Simulation summary

1. C3HBN (space group P-3m1): r2SCAN+rVV10 bulk modulus B0 137 GPa